Simulation summary

GGA-PBEsol predicts that ordered AlP0.2Sb0.8 (space group R3m, #160) has a minimum optical phonon frequency ω_min at the Γ point (imaginary modes negative) of 37.87 cm^-1, a lattice thermal conductivity (κxx + κyy + κzz)/3 at 300 K of 20.03 W/m·K, an in-plane (⊥ c) lattice thermal conductivity at 300 K of 21.75 W/m·K and a lattice thermal conductivity (κxx + κyy + κzz)/3 at 300 K with one isotope per element of 20.29 W/m·K.

GGA-PBEsol predicts that La5Te (space group P4/mmm, #123) has a minimum optical phonon frequency ω_min at the Γ point (imaginary modes negative) of 38.11 cm^-1.

HSE predicts that Mg2Cu3Si (space group R-3m, #166) has a minimum optical phonon frequency ω_min at the Γ point (imaginary modes negative) of 95.51 cm^-1.

GGA-PBEsol predicts that Al5P2Sb3 (space group Imm2) has a minimum optical phonon frequency ω_min at the Γ point (imaginary modes negative) of 56.91 cm^-1.

PET-OMat-S (machine-learned potential) predicts that MgMoIr2 (space group P4/mmm) has a minimum optical phonon frequency ω_min at the Γ point (imaginary modes negative) of 105.2 cm^-1.

PET-OMAD-S (machine-learned potential) gives W3Zn2CdGa6 (space group Fmmm, #69) a minimum optical phonon frequency ω_min at the Γ point (imaginary modes negative) of 33.76 cm^-1.

MACE-MPA-0+D3(BJ) (machine-learned potential) predicts that InGa2TeSe2 (space group P3m1, #156) has a minimum optical phonon frequency ω_min at the Γ point (imaginary modes negative) of 17.31 cm^-1.

GGA-PBEsol gives BaHgPH (space group P4/nmm, #129) a minimum optical phonon frequency ω_min at the Γ point (imaginary modes negative) of 46.91 cm^-1.